Computed values

ordered Cd₀.₅Zn₀.₅Te in I4̄2d, (110) face / r²SCAN+rVV10 / surface energy per unit area 0.4 J/m2
ordered Hf₀.₂₅Ti₀.₇₅C in R3̄m, (011̄8) face / r²SCAN / surface energy per unit area 1.8 J/m2
Zn₃Ti₂O₇ in Cmc2₁, (110) face / r²SCAN / surface energy per unit area 1.1 J/m2
Pt₃Te₂ in Cmcm, (110) face / r²SCAN (remark: perhaps lowered by a distortion) / surface energy per unit area 0.2 J/m2
Fe5AlSi4 in P4/mmm, (110) surface, no spin / r²SCAN / surface energy per unit area 2.3 J/m2
Hg3TeS2 in Cc, (101) surface / r²SCAN / surface energy per unit area 0.2 J/m2
SrNi2Cd in Pmma, (001) surface, no spin / PBEsol / surface energy per unit area 0.5 J/m2
Sr-åkermanite (Sr2MgSi2O7) in P-421m, (201) surface / r²SCAN / surface energy per unit area 1.2 J/m2
La₄As₃ in I4̄3d, (211) face / PBEsol / surface energy per unit area 1.0 J/m2
KPN2 in I-42d, (101) surface / r²SCAN+rVV10 / surface energy per unit area 1.5 J/m2
HfTe₃ in P2₁/m, (102) face / rev-vdW-DF2 (remark: perhaps lowered by a distortion) / surface energy per unit area 0.3 J/m2
Nd3Ni3Bi4 in I-43d, (111) surface, no spin / r²SCAN / surface energy per unit area 1.0 J/m2
inverse spinel NiGa₂O₄ in Imma, (001) face / r²SCAN / surface energy per unit area 1.6 J/m2
Zn₂TiO₄ in I4̄2d, (112) face / r²SCAN / surface energy per unit area 1.2 J/m2
ordered In₀.₅Al₀.₅N in P3m1, (011̄3) face / r²SCAN (remark: may be polar) / surface energy per unit area 1.9 J/m2
Hf₆CoGa₂ in P6̄2m, (112̄1) face / r²SCAN / surface energy per unit area 2.0 J/m2
ScC in Pnma, (111) surface / r²SCAN / surface energy per unit area 1.8 J/m2
In₃AsS₃ in Cm, (111̄) face / r²SCAN / surface energy per unit area 0.4 J/m2
RuSeS in P2₁3, (210) face / r²SCAN (remark: may be polar) / surface energy per unit area 1.5 J/m2
MgAg₆Zn₆ in R3̄, (43̄1̄1) face / r²SCAN / surface energy per unit area 1.0 J/m2
Sr₃CaTi₄O₁₂ in C2, (113̄) face / r²SCAN / surface energy per unit area 1.2 J/m2
YAl₃N₄ in Cm, (101̄) face / LDA / surface energy per unit area 1.5 J/m2
ordered Cd₀.₂Zn₀.₈S in Cmc2₁, (100) face / r²SCAN / surface energy per unit area 0.5 J/m2
LiAl₃₁ in Pm3̄m, (221) face / r²SCAN / surface energy per unit area 1.0 J/m2